crystal, space group, system, theory, remark, result
wurtzite gallium nitride, -, "In–Mn defect pair (In_Ga–Mn_Ga), charge -1, spin 5/2, about Cs symmetry, nucleus: N with 2 Ga at 1.88 to 1.89 Å, 1 Mn at 2.06 Å and 1 In at 2.08 Å, 2.06 Å from the atom with the most spin", HSE, -, ¹⁴N Fermi contact hyperfine constant 1.51 MHz; nitrogen-14 anisotropic hyperfine parameter (A∥ − a)/2 0.32 MHz; e²Qq/h (¹⁴N) -1.42 MHz; asymmetry parameter of the electric-field-gradient (EFG) tensor 0.02; net unpaired spin inside the atomic Voronoi polyhedron 0.071 electrons; atomic s spin population ρs (PAW sphere) 0.002 electrons
wurtzite AlN, P63mc, "Pd on Al's site, charge -1, spin 1, about Cs symmetry, nucleus: N with 3 Al at 1.84 to 1.85 Å and 1 Pd at 2.13 Å, 2.13 Å from the atom with the most spin, mean of 2 alike", HSE, -, ¹⁴N Fermi contact hyperfine constant 11.6 MHz; nitrogen-14 anisotropic hyperfine parameter (A∥ − a)/2 4.89 MHz; e²Qq/h (¹⁴N) 1.89 MHz; asymmetry parameter of the electric-field-gradient (EFG) tensor 0.15; net unpaired spin inside the atomic Voronoi polyhedron 0.208 electrons; atomic s spin population ρs (PAW sphere) 0.010 electrons
boron nitride, F4̄3m, "Si–H defect pair (Si_B–Hᵢ), charge +1, spin 1/2, about C3v symmetry, nucleus: N with 3 B at 1.56 to 1.59 Å and 1 Si at 1.70 Å, 1.97 Å from the atom with the most spin, mean of 3 alike", HSE, this charge is never the stable one, ¹⁴N Fermi contact hyperfine constant 14.8 MHz; nitrogen-14 anisotropic hyperfine parameter (A∥ − a)/2 3.44 MHz; e²Qq/h (¹⁴N) -0.59 MHz; asymmetry parameter of the electric-field-gradient (EFG) tensor 0.12; net unpaired spin inside the atomic Voronoi polyhedron 0.054 electrons; atomic s spin population ρs (PAW sphere) 0.005 electrons
β-silicon nitride, P6₃/m, "Tc at the Si position, charge 0, spin 1/2, about Cs symmetry, nucleus: N with 2 Si at 1.70 to 1.71 Å and 1 Tc at 1.90 Å, 1.9 Å from the atom with the most spin, mean of 2 alike", DD-PBE0 on HSE06 geometries, -, ¹⁴N Fermi contact hyperfine constant 0.49 MHz; nitrogen-14 anisotropic hyperfine parameter (A∥ − a)/2 5.14 MHz; e²Qq/h (¹⁴N) -1.52 MHz; net unpaired spin inside the atomic Voronoi polyhedron 0.091 electrons